Simulation summary

Task: estimate the DD-r²SCAN result for interstitial C in monoclinic HfO2 [P21/c] (net spin 1 μB at charge +3 and 0 μB at charge +2, in a metastable form at charge +3) (remark: one charge is never the lowest (negative U); such values missed their lab check).
Answer: emission width at 0 K (electron capture at charge +3) 0.65 eV

Q: What does transition-state theory on optB88-vdW//r²SCAN+rVV10 give for bis(ethylcyclopentadienyl)ruthenium adsorbed on a full inhibitor layer of acetic acid (bound by AcOH + OH* → C2H3O2* + H2O; 0.7 per nm²) on methylated amorphous SiO2 with 2.8 Si-CH3/nm² and 1.4 OH/nm² (model of SiOCH) (1.45 nm² cell) (remark: not checked against measurements; one patch of a glass that a learned potential made; the slab may have a lower form; with estimated vibrations)?
A: The Arrhenius activation energy of molecular desorption (250 °C) is 0.83 eV, the log10 of the rate constant of molecular desorption in s⁻¹ (150 °C) is 8.3, the log10 of the rate constant of molecular desorption in s⁻¹ (250 °C) is 10.2 and the log10 of the rate constant of molecular desorption in s⁻¹ (350 °C) is 11.5.